Task: estimate the PBE0-D3(BJ)/SMD//B3LYP-D4 result for the aqueous cleavage of the Hf-O bond of Hf(OH)3-OY(OH)2(H2O) (a cluster model of doped or mixed HfO2) by HCl (3 further explicit waters, etchant at 1 mol/L, its parts already together, a path on which the metal first binds the new group) (remark: this method missed its lab check; the metal has fewer neighbors than in many solids, so may react far more easily than its film; the metal may hold too few waters; ωB97M-V's barriers on metals are below measured ones; forms with a further bridge, which can be much lower, were left out).
Answer: Gibbs energy barrier at 25 °C (largest rise from the reactants or any minimum reached first) 61.3 kJ/mol and log10 of the Eyring rate per bond in s⁻¹ (25 °C, 1 mol/L of preassociated etchant) 2.1

Task: estimate the PBE0-D3(BJ)/SMD//B3LYP-D4 result for the cleavage of the Y–O bond by HCl in water for the Y(OH)F(H<sub>2</sub>O)-OY(OH)<sub>2</sub>(H<sub>2</sub>O) cluster model of Y<sub>2</sub>O<sub>3</sub> (1 M preassembled etchant plus 3 more explicit water molecules, initial binding of the incoming ligand at the metal, not the lowest channel identified) (remark: this method missed its lab check; the metal has fewer neighbors than in many solids, so may react far more easily than its film; the metal may hold too few waters; ωB97M-V's barriers on metals are below measured ones; forms with a further bridge, which can be much lower, were left out).
Answer: Gibbs energy barrier at 25 °C (largest rise from the reactants or any minimum reached first) 46.2 kJ/mol

Task: estimate the ωB97M-V/C-PCM//B3LYP-D4 result for the aqueous cleavage of the Ge-Sn bond of GeH3-SnH3 (a cluster model of GeSn) by HF (3 further explicit waters, etchant at 1 mol/L, direct path with no adduct) (remark: this method missed its lab check).
Answer: Gibbs energy barrier at 25 °C (largest rise from the reactants or any minimum reached first) 154.3 kJ/mol and log10 of the Eyring rate per bond in s⁻¹ (25 °C, 1 mol/L of etchant) -14.2

Task: estimate the r2SCAN-D4/SMD//B3LYP-D4 result for the aqueous oxidation of the Si-H bond of Si-H at a corner of a ten-atom cage cut from silicon and capped with H, as on a (111) face (a cluster model of silicon) by HO2⁻ (3 further explicit waters, etchant at 1 mol/L, multistep oxidation) (remark: this method missed its lab check).
Answer: Gibbs energy barrier at 25 °C (largest rise from the reactants or any minimum reached first) 39.0 kJ/mol and log10 of the Eyring rate per bond in s⁻¹ (25 °C, 1 mol/L of etchant) 6.0

Q: What does DLPNO-CCSD(T)/CBS//B3LYP-D4 plus ωB97M-V/SMD solvation give for H<sub>3</sub>O⁺-assisted hydrolysis of SiF<sub>3</sub>–CH<sub>3</sub> (a cluster mimicking low-k organosilica) at the Si–C bond in water (1 further explicit water, etchant at 1 mol/L, an alternative to the lowest path found, direct path with no adduct) (remark: this method missed its lab check; a structure keeps a stray imaginary mode; with so few waters the separated reactants lie too high, so the etchant seems too reactive)?
A: The Gibbs energy barrier at 25 °C (largest rise from the reactants or any minimum reached first) is 210.0 kJ/mol.

Q: What does r2SCAN-D4/SMD//B3LYP-D4 give for the aqueous cleavage of the Si-O bond of Si(OH)-O at a corner of the prism Si6O9, on the edge between its two triangles, whose other corners bear H (a cluster model of SiO2) by HF (associative pathway, 3 additional explicit waters, etchant concentration 1 mol/L) (remark: this method missed its lab check)?
A: The Gibbs energy barrier at 25 °C (largest rise from the reactants or any minimum reached first) is 59.8 kJ/mol and the log10 of the Eyring rate per bond in s⁻¹ (25 °C, 1 mol/L of etchant) is 2.3.

Task: estimate the PBE0-D3(BJ)/SMD//B3LYP-D4 result for SiF<sub>3</sub>–GeH<sub>3</sub> + H2O (aqueous Si–Ge cleavage, SiGe cluster model) (3 additional explicit water molecules, pure water, associative mechanism) (remark: this method missed its lab check; ωB97M-V's barriers for Ge and SiGe are far above those from measured etch rates).
Answer: Gibbs energy barrier at 25 °C (largest rise from the reactants or any minimum reached first) 75.2 kJ/mol and log10 of the Eyring rate per bond in s⁻¹ (25 °C, in pure water) -0.4

Q: What does LC-ωPBE-D3(BJ)/SMD//B3LYP-D4 give for the oxidation of the Si-Si bond in the silicon cluster model Si(SiH<sub>3</sub>)F<sub>2</sub>-SiH<sub>3</sub> by aqueous H<sub>2</sub>O<sub>2</sub>/HCl (3 additional explicit water molecules, 1 M preassociated etchant, stepwise oxidation) (remark: this method missed its lab check)?
A: The Gibbs energy barrier at 25 °C (largest rise from the reactants or any minimum reached first) is 92.7 kJ/mol and the log10 of the Eyring rate per bond in s⁻¹ (25 °C, 1 mol/L of preassociated etchant) is -3.4.

Q: What does LC-ωPBE-D3(BJ)/SMD//B3LYP-D4 give for the aqueous cleavage of the Si-Si bond of Si(OSiH3)2(SiH3)-SiH3 (a cluster model of silicon under its native oxide) by water (3 further explicit waters, in pure water, direct path with no adduct) (remark: this method missed its lab check)?
A: The Gibbs energy barrier at 25 °C (largest rise from the reactants or any minimum reached first) is 99.9 kJ/mol and the log10 of the Eyring rate per bond in s⁻¹ (25 °C, in pure water) is -4.7.

Q: What does r2SCAN-D4/SMD//B3LYP-D4 give for the aqueous cleavage of the Ti-N bond of Ti(NH2)3-NHTi(NH2)3 (a cluster model of a nitrogen-rich nitride of Ti) by HF (3 further explicit waters, etchant at 1 mol/L, a path on which the metal first binds the new group) (remark: this method missed its lab check; the metal has fewer neighbors than in many solids, so may react far more easily than its film; the metal may hold too few waters; ωB97M-V's barriers on metals are below measured ones; forms with a further bridge, which can be much lower, were left out)?
A: The Gibbs energy barrier at 25 °C (largest rise from the reactants or any minimum reached first, even off the path) is 39.5 kJ/mol and the log10 of the Eyring rate per bond in s⁻¹ (25 °C, 1 mol/L of etchant) is 5.9.

Task: estimate the ωB97M-V/C-PCM//B3LYP-D4 result for the aqueous oxidation of the Ge-Si bond of Ge(OSiH3)2(SiH3)-SiH3 (a cluster model of SiGe under its native oxide) by H2O2 (3 further explicit waters, etchant at 1 mol/L, an alternative to the lowest path found, multistep oxidation) (remark: this method missed its lab check; ωB97M-V's barriers for Ge and SiGe are far above those from measured etch rates).
Answer: Gibbs energy barrier at 25 °C (largest rise from the reactants or any minimum reached first) 110.1 kJ/mol

Q: What does DLPNO-CCSD(T)/CBS//B3LYP-D4 plus ωB97M-V/SMD solvation give for SiGe cluster model SiH(GeH<sub>3</sub>)F-H undergoing Si-H oxidation by aqueous HO<sub>2</sub>⁻ (explicit solvation by 3 extra waters, 1 molar etchant, oxidation in more than one elementary step) (remark: this method missed its lab check)?
A: The Gibbs energy barrier at 25 °C (largest rise from the reactants or any minimum reached first) is 53.5 kJ/mol and the log10 of the Eyring rate per bond in s⁻¹ (25 °C, 1 mol/L of etchant) is 3.4.

Task: estimate the PBE0-D3(BJ)/SMD//B3LYP-D4 result for the aqueous cleavage of the Si-Si bond of SiH(OH)-SiH2 in the ring SiH(OH)(SiH2)4 (a cluster model of amorphous silicon) by water (3 further explicit waters, in pure water, an alternative to the lowest path found, associative path) (remark: this method missed its lab check).
Answer: Gibbs energy barrier at 25 °C (largest rise from the reactants or any minimum reached first) 86.0 kJ/mol

Task: estimate the r2SCAN-D4/SMD//B3LYP-D4 result for the splitting of the silicon–oxygen bond in SiF<sub>3</sub>-OB(OH)<sub>3</sub>⁻, a molecular model of borosilicate glass, on reaction with HF in water (associative pathway, 3 additional explicit waters, etchant concentration 1 mol/L) (remark: this method missed its lab check).
Answer: Gibbs energy barrier at 25 °C (largest rise from the reactants or any minimum reached first) 24.0 kJ/mol and log10 of the Eyring rate per bond in s⁻¹ (25 °C, 1 mol/L of etchant) 8.6

Task: estimate the PBE0-D3(BJ)/SMD//B3LYP-D4 result for the aqueous oxidation of the Si-H bond of Si(GeH3)2(SiH3)-H (a cluster model of SiGe) by peracetic acid (3 further explicit waters, etchant at 1 mol/L, one-step oxidation) (remark: this method missed its lab check; B3LYP-D4 and ωB97M-V disagree, so the saddle may be misplaced).
Answer: Gibbs energy barrier at 25 °C (largest rise from the reactants or any minimum reached first) 108.3 kJ/mol and log10 of the Eyring rate per bond in s⁻¹ (25 °C, 1 mol/L of etchant) -6.2

Q: What does ωB97M-V/SMD//B3LYP-D4 give for Si–O bond cleavage in the silicon oxynitride cluster model Si(NH<sub>2</sub>)(OH)<sub>2</sub>-OSiH<sub>3</sub> by OH⁻ in aqueous solution (associative pathway, 3 additional explicit waters, etchant concentration 1 mol/L) (remark: this method missed its lab check)?
A: The Gibbs energy barrier at 25 °C (largest rise from the reactants or any minimum reached first) is 43.7 kJ/mol, the log10 of the Eyring rate per bond in s⁻¹ (25 °C, 1 mol/L of etchant) is 5.1 and the log10 of the second-order Eyring rate constant per bond in L mol⁻¹ s⁻¹ (25 °C, dilute limit) is 6.1.

Q: What does r2SCAN-D4/SMD//B3LYP-D4 give for the aqueous cleavage of the Si-N bond of Si(NH2)F2-NHSiH3 (a cluster model of silicon nitride) by water (helped by H3PO4) (3 further explicit waters, etchant at 1 mol/L, associative path) (remark: this method missed its lab check; probably overstates the barrier, as another protonated group would leave first; ωB97M-V's Si-N barriers are far below those from measured etch rates)?
A: The Gibbs energy barrier at 25 °C (largest rise from the reactants or any minimum reached first) is 58.8 kJ/mol and the log10 of the Eyring rate per bond in s⁻¹ (25 °C, 1 mol/L of etchant) is 2.5.

Task: estimate the ωB97M-V/SMD//B3LYP-D4 result for the aqueous cleavage of the Si-N bond of Si(NHSiH3)2F-NHSiH3 (a cluster model of silicon nitride) by two HF (3 further explicit waters, etchant at 1 mol/L, its parts already together, an alternative to the lowest path found, associative path) (remark: this method missed its lab check; ωB97M-V's Si-N barriers are far below those from measured etch rates).
Answer: Gibbs energy barrier at 25 °C (largest rise from the reactants or any minimum reached first) 47.5 kJ/mol

Task: estimate the r2SCAN-D4/SMD//B3LYP-D4 result for the aqueous cleavage of the Ge-H bond of GeH(GeH3)2-H (a cluster model of germanium) by water (helped by NH3) (1 M etchant, +3 explicit H2O, direct reaction, no adduct formed) (remark: this method missed its lab check; ωB97M-V's barriers for Ge and SiGe are far above those from measured etch rates).
Answer: Gibbs energy barrier at 25 °C (largest rise from the reactants or any minimum reached first) 128.1 kJ/mol and log10 of the Eyring rate per bond in s⁻¹ (25 °C, 1 mol/L of etchant) -9.6

Q: What does r2SCAN-D4/SMD//B3LYP-D4 give for the aqueous cleavage of the Zr-N bond of ZrF3-NHZr(OH)3 (a cluster model of the oxidised surface of a nitride of Zr) by H2O2 (keeping its O-O bond) (3 further explicit waters, etchant at 1 mol/L, an alternative to the lowest path found, a path on which the metal first binds the new group) (remark: this method missed its lab check; the metal has fewer neighbors than in many solids, so may react far more easily than its film; the metal may hold too few waters; ωB97M-V's barriers on metals are below measured ones; forms with a further bridge, which can be much lower, were left out)?
A: The Gibbs energy barrier at 25 °C (largest rise from the reactants or any minimum reached first) is 49.2 kJ/mol.

Task: estimate the LC-ωPBE-D3(BJ)/SMD//B3LYP-D4 result for Ge-Sn bond breaking by F⁻(aq) in GeSn modeled as a GeH<sub>2</sub>(OH)-SnH<sub>3</sub> cluster (1 M etchant, +3 explicit H2O, direct reaction, no adduct formed) (remark: this method missed its lab check).
Answer: Gibbs energy barrier at 25 °C (largest rise from the reactants or any minimum reached first) 141.4 kJ/mol and log10 of the Eyring rate per bond in s⁻¹ (25 °C, 1 mol/L of etchant) -12.0

Task: estimate the ωB97M-V/SMD//B3LYP-D4 result for the aqueous cleavage of the Si-O bond of Si(OH)F2-OSiH3 (a cluster model of SiO2) by HF2⁻ (3 further explicit waters, etchant at 1 mol/L, an alternative to the lowest path found, associative path) (remark: this method missed its lab check).
Answer: Gibbs energy barrier at 25 °C (largest rise from the reactants or any minimum reached first) 36.5 kJ/mol

Task: estimate the r2SCAN-D4/SMD//B3LYP-D4 result for the reaction in which HO<sub>2</sub>⁻ in water oxidizes the silicon–silicon bond of the Si model cluster Si(OH)<sub>3</sub>-SiH<sub>3</sub> (explicit solvation by 3 extra waters, 1 molar etchant, oxidation in more than one elementary step) (remark: this method missed its lab check).
Answer: Gibbs energy barrier at 25 °C (largest rise from the reactants or any minimum reached first) 28.2 kJ/mol and log10 of the Eyring rate per bond in s⁻¹ (25 °C, 1 mol/L of etchant) 7.9

Task: estimate the ωB97M-V/C-PCM//B3LYP-D4 result for the hydrolysis of the Si–C bond in Si(OH)<sub>3</sub>-CH<sub>2</sub>SiH<sub>3</sub> (a cluster model of SiC or SiCO) by water in aqueous solution (no further explicit waters, etchant at 1 mol/L, an alternative to the lowest path found, dissociative path) (remark: this method missed its lab check).
Answer: Gibbs energy barrier at 25 °C (largest rise from the reactants or any minimum reached first) 225.1 kJ/mol